- Mo₂Ag₂Cu (I4mm): EAM (force field) (remark: doubtful: it relaxed to a cell whose proportions differ from the given one's by over 8%) V/N 16.4 Å3/atom
- wurtzite BeS, -1.5% equibiaxial strain in (112̄0): DFT-PBEsol E_strain 4.768 meV per atom, average in-plane normal stress (+ tensile, − compressive) -3.402 GPa